Simulation summary

Compound  Symmetry  Theory  Density of states effective mass for electrons [m0]  Effective conduction band density of states (300 K) [cm⁻³]  Energy difference between the first and second conduction bands [eV]  mh* [m0]  Hole DOS mass mdh [m0]  VB effective density of states at 300 K [cm⁻³]
monoclinic C8H4N2S2  #14  r2SCAN+rVV10  14  1.2e+21  0.00  2.9  4.3  2.2e+20